DFT results

Q: What does ωB97M-V/SMD//B3LYP-D4 give for Zr–O bond cleavage in Zr(OH)$_{3}$-OZr(OH)$_{3}$ (a cluster model of ZrO$_{2}$) by HF$_{2}$⁻ in aqueous solution (explicit solvation +1 H₂O, etchant 1 mol·L⁻¹, initial binding of the incoming group at the metal) (remark: this method missed its lab check; the metal has fewer neighbors than in many solids, so may react far more easily than its film; the metal may hold too few waters; with so few waters the barrier may be far off; ωB97M-V's barriers on metals are below measured ones; forms with a further bridge, which can be much lower, were left out)?
A: The Gibbs energy barrier at 25 °C (largest rise from the reactants or any minimum reached first) is 59.7 kJ/mol and the log10 of the Eyring rate per bond in s⁻¹ (25 °C, 1 mol/L of etchant) is 2.3.

Task: estimate the LC-ωPBE-D3(BJ)/SMD//B3LYP-D4 result for the aqueous oxidation of the Si-Si bond of SiH(SiH3)(OH)-SiH3 (a cluster model of silicon) by H2O2 with HF (3 further explicit waters, etchant at 1 mol/L, its parts already together, one-step oxidation) (remark: this method missed its lab check).
Answer: Gibbs energy barrier at 25 °C (largest rise from the reactants or any minimum reached first) 114.6 kJ/mol and log10 of the Eyring rate per bond in s⁻¹ (25 °C, 1 mol/L of preassociated etchant) -7.3

Task: estimate the PBE0-D3(BJ)/SMD//B3LYP-D4 result for cleavage of the Si–O bond in Si(OH)$_{3}$-OH by OH⁻ in aqueous solution (no further explicit waters, etchant at 1 mol/L, associative path) (remark: this method missed its lab check; with so few waters the barrier may be far off).
Answer: Gibbs energy barrier at 25 °C (largest rise from the reactants or any minimum reached first) 60.6 kJ/mol and log10 of the Eyring rate per bond in s⁻¹ (25 °C, 1 mol/L of etchant) 2.2

Task: estimate the LC-ωPBE-D3(BJ)/SMD//B3LYP-D4 result for the aqueous cleavage of the B-O bond of BF2-OSi(OH)3 (a cluster model of borosilicate glass) by two HF (3 further explicit waters, etchant at 1 mol/L, its parts already together, associative path) (remark: this method missed its lab check; rough, as its top isn't a saddle).
Answer: Gibbs energy barrier at 25 °C (largest rise from the reactants or any minimum reached first) 83.4 kJ/mol and log10 of the Eyring rate per bond in s⁻¹ (25 °C, 1 mol/L of preassociated etchant) -1.8

Task: estimate the PBE0-D3(BJ)/SMD//B3LYP-D4 result for the HF/H$_{3}$PO$_{4}$-driven Si-O bond-breaking step of Si(OH)$_{2}$-O within the strained SiO$_{2}$ model ring Si(OH)$_{2}$O(SiH$_{2}$O), in water (1 M pre-complexed etchant, +3 explicit H2O, associative route) (remark: this method missed its lab check).
Answer: Gibbs energy barrier at 25 °C (largest rise from the reactants or any minimum reached first) 21.3 kJ/mol and log10 of the Eyring rate per bond in s⁻¹ (25 °C, 1 mol/L of preassociated etchant) 9.1

Task: estimate the r2SCAN-D4/SMD//B3LYP-D4 result for aqueous HF/HCl etching of the B–O bond of B(OH)F-OSi(OH)$_{3}$ (borosilicate glass cluster model) (1 M pre-complexed etchant, +3 explicit H2O, associative route) (remark: this method missed its lab check; rough, as its top isn't a saddle).
Answer: Gibbs energy barrier at 25 °C (largest rise from the reactants or any minimum reached first, even off the path) 32.2 kJ/mol and log10 of the Eyring rate per bond in s⁻¹ (25 °C, 1 mol/L of preassociated etchant) 7.1

Q: What does PBE0-D3(BJ)/SMD//B3LYP-D4 give for the aqueous cleavage of the Si-O bond of Si(SiH3)3-OH (a cluster model of silicon) by OH⁻ (3 additional explicit H₂O, etchant at 1 mol L⁻¹, associative reaction path) (remark: this method missed its lab check)?
A: The Gibbs energy barrier at 25 °C (largest rise from the reactants or any minimum reached first) is 60.7 kJ/mol and the log10 of the Eyring rate per bond in s⁻¹ (25 °C, 1 mol/L of etchant) is 2.2.

Task: estimate the ωB97M-V/C-PCM//B3LYP-D4 result for the aqueous oxidation of the Si-H bond of Si(CH3)3-H (a cluster model of hydrogen-rich SiC or SiCO) by H2O2 (3 further explicit waters, etchant at 1 mol/L, one-step oxidation) (remark: this method missed its lab check; B3LYP-D4 and ωB97M-V disagree, so the saddle may be misplaced; probably too high, as this functional overestimates saddles with a long O-O bond).
Answer: Gibbs energy barrier at 25 °C (largest rise from the reactants or any minimum reached first) 169.1 kJ/mol and log10 of the Eyring rate per bond in s⁻¹ (25 °C, 1 mol/L of etchant) -16.8